First-principles data

chlorinated monoclinic HfO2(-111) slab with a terminal Cl density of 2.3 nm⁻² and a bridging Cl density of 6.9 nm⁻², Mo(CO)6 adsorbed, 1.31 nm² slab cell, gas phase at 10 Pa
functional: transition-state theory on HSE06-D3(BJ)//r2SCAN+rVV10
remark: not checked against measurements; includes the strain of a crowded layer
common logarithm of the fraction of sites occupied by the intact molecule at equilibrium at 250 °C, disregarding reactions: -7.7

amorphous MoO3 with 4.1 × 10¹⁴ OH/cm² (model of Mo native oxide), HfCl4 adsorbed on a full inhibitor layer of bis(dimethylamino)dimethylsilane (bound by SiMe2(NMe2)2 + H* → SiC4H12N* + C2H7N; 2.0 per nm²), A = 1.46 nm² per cell
functional: optB88-vdW//r2SCAN+rVV10
remark: not checked against measurements; one patch of a glass that a learned potential made
molecular adsorption energy, E(surface + molecule) − E(surface) − E(molecule): -1.20 eV

pristine Cu(111), reaction Hf(MeCp)2Me2 → Hf(MeCp)2Me* + Me* (Hf(MeCp)2Me2 = dimethylbis(methylcyclopentadienyl)hafnium) at a full inhibitor layer of butanethiol (bound by BuSH → C4H9S* + ½ H2; 6.1 per nm²), A = 1.48 nm² per cell
functional: r2SCAN+rVV10
remark: not checked against measurements; a product has no bond to the surface, and might desorb; a surface atom is drawn up, over an unknown barrier
reaction energy from the separated reactants to the adsorbed products: 2.23 eV

bare Ru(10-10) vs. methylated amorphous SiO2 standing in for SiOCH, σ(Si-CH3) = 2.8 nm⁻², σ(OH) = 1.4 nm⁻², initial uptake of bis(ethylcyclopentadienyl)ruthenium with no inhibitor, under 10 Pa of precursor
functional: transition-state theory on rev-vdW-DF2//r2SCAN+rVV10 (no better than guessing on published processes)
remark: this method missed its lab check on sticking probabilities; first steps on ideal surfaces, not a film's selectivity; one patch of a glass that a learned potential made; the slab may have a lower form; this approach missed its lab check on selectivity; uptake on Ru(10-10) may be too high; uptake on SiOCH may be too high
lg of the substrate-to-substrate uptake rate ratio, Ru(10-10) divided by SiOCH, T = 250 °C: 17.8
lg of the substrate-to-substrate uptake rate ratio, Ru(10-10) divided by SiOCH, T = 350 °C: 15.0

(0001) surface of wurtzite CoO bearing 5.7 bridging OH groups per square nanometre, representing cobalt native oxide, reaction Si(nPr)(OMe)3 → Si(nPr)(OMe)2* + OMe* (Si(nPr)(OMe)3 = trimethoxy(propyl)silane), A = 1.40 nm² per cell
functional: rev-vdW-DF2//r2SCAN+rVV10
remark: r2SCAN+rVV10 missed its lab check on barriers; a higher saddle may lie on the way; a lower path may exist; this method nearly closes the oxide's gap
apparent activation energy relative to the separated reactants: -0.50 eV

Si(100)-(2×1), with one H on each dimer atom, carrying the product of Ru(dmbd)(CO)3 → Ru(dmbd)(CO)2* + CO, H2 adsorbed, A = 1.18 nm² per cell
functional: transition-state theory on r2SCAN+rVV10
remark: not checked against measurements
log₁₀ of the Arrhenius prefactor for desorption of the intact molecule, in s⁻¹, at 250 °C: 12.6
log10 of the molecular desorption rate constant in s⁻¹ at 150 °C: 12.8
log10 of the molecular desorption rate constant in s⁻¹ at 250 °C: 12.8
log10 of the molecular desorption rate constant in s⁻¹ at 350 °C: 12.8
log10 of the molecular desorption rate constant in s⁻¹ at 450 °C: 12.7

hydroxylated monoclinic ZrO2(-111), with 4.5 bridging OH per nm², carrying the product of Ru(dmbd)(CO)3 → Ru(dmbd)(CO)2* + CO, reaction Ru(dmbd)(CO)2* + H2 → Ru(dmbd)(CO)(H2)* + CO, 1.33 nm² cell, gas at 10 Pa
functional: transition-state theory on HSE06-D3(BJ)//r2SCAN+rVV10
remark: not checked against measurements
log10 of the first-order rate constant for reaction of the adsorbed species, in s⁻¹, at 250 °C: -5.3

pristine W(110), MoO2Br2 adsorbed on a full inhibitor layer of butanethiol (bound by BuSH → C4H9S* + ½ H2; 6.1 per nm²), A = 1.48 nm² per cell
functional: transition-state theory on rev-vdW-DF2//r2SCAN+rVV10
remark: not checked against measurements; the adsorbed precursor is ionized, so this holds only at about one per cell; with estimated vibrations
Arrhenius activation energy of molecular desorption at 400 °C: 0.54 eV
log10 of the molecular desorption rate constant in s⁻¹ at 250 °C: 11.8
log10 of the molecular desorption rate constant in s⁻¹ at 400 °C: 13.0

(0001)-oriented hexagonal La2O3 with a hydroxyl-terminated surface carrying 10.0 OH sites per nm², RuO4 adsorbed, A = 1.20 nm² per cell
functional: transition-state theory on optB88-vdW//r2SCAN+rVV10
remark: not checked against measurements; an electron probably moves on adsorption; its electronic state is in doubt; the slab has a lower form; the surface has many forms, and lower ones may exist
Arrhenius activation energy of molecular desorption at 250 °C: 0.86 eV
log10 of the molecular desorption rate constant in s⁻¹ at 150 °C: 5.9
log10 of the molecular desorption rate constant in s⁻¹ at 250 °C: 7.9
log10 of the molecular desorption rate constant in s⁻¹ at 350 °C: 9.2
log10 of the molecular desorption rate constant in s⁻¹ at 450 °C: 10.1

pristine Ru(0001), reaction [C4H9O3Si]H* + RuO4 → [C4H9O3Si]RuO3(OH)* at a full inhibitor layer of butyltrihydroxysilane (bound by Si(nBu)(OH)3 → SiC4H11O3* + ½ H2; 5.1 per nm²), less one molecule per cell,, 1.57 nm² slab cell, gas phase at 10 Pa
functional: transition-state theory on optB88-vdW//r2SCAN+rVV10
remark: not checked against measurements; from a constrained structure, not a true saddle; other bonds change too; the adsorbed precursor is ionized, so this holds only at about one per cell; the reference layer relaxed to a lower form; the top may be a constrained point on the way into the layer; with estimated vibrations
log10 of the net rate per site in s⁻¹ at 150 °C, ignoring competing reactions: 4.3
log10 of the net rate per site in s⁻¹ at 250 °C, ignoring competing reactions: 4.3
log10 of the net rate per site in s⁻¹ at 350 °C, ignoring competing reactions: 4.2

amorphous WO3 with 4.1 OH/nm² (model of the native oxide on W), tricarbonyl(trimethylenemethane)ruthenium adsorbed on a full inhibitor layer of 3-hexyne (bound by hexyne + H* → C6H11*; 2.7 per nm²), less one molecule per cell,, 1.46 nm² slab cell, gas phase at 10 Pa
functional: transition-state theory on HSE06-D3(BJ)//r2SCAN+rVV10
remark: not checked against measurements; one patch of a glass that a learned potential made; with estimated vibrations
common logarithm of the fraction of sites occupied by the intact molecule at equilibrium at 250 °C, disregarding reactions: -7.3

amorphous SiO2 with 4.1 OH per nm², reaction O-[C3H9Si]* + GaMe3 → O-GaMe2* + [C3H9Si]Me (GaMe3 = trimethylgallium) at a full inhibitor layer of (dimethylamino)trimethylsilane (bound by SiMe3(NMe2) + H* → SiC3H9* + C2H7N; 2.8 per nm²), less one molecule per cell,, 1.45 nm² cell, gas at 10 Pa
functional: transition-state theory on r2SCAN+rVV10
remark: not checked against measurements; one patch of a glass that a learned potential made; the slab has a lower form; with estimated vibrations
lg(A/s⁻¹) for the forward reaction of the adsorbed reactant, T = 250 °C: 13.1
log10 of the first-order rate constant for reaction of the adsorbed species, in s⁻¹, at 250 °C: -8.3